First-principles data

Formula	Symmetry	Functional	Computed band gap [eV]
AsIn3P3Sb	Amm2	r²SCAN	0.00